Calculations on a two-dimensional (2D) nanosheet of orthorhombic PtS₂ [Pbca] (layer count 2) with r2SCAN+rVV10 yield a computed direct band gap of 1.978 eV.

Calculations on a two-dimensional (2D) nanosheet of monoclinic SbGaTe₃ [P2₁/m] (1 layer thick) with rVV10 yield a computed direct band gap of 0.357 eV.

With DFT (PBEsol), we obtain for the (010) surface of Al3BNP3 [Cm] (7.0 Å film) a computed direct band gap of 1.140 eV.

With HSE06 hybrid DFT, we obtain for the (010) face of orthorhombic CdTe [Pbca] (t_film = 18.4 Å) a computed direct band gap of 2.027 eV. In the lab, bulk CdTe (F-43m) shows a band gap of 1.5 eV (bulk).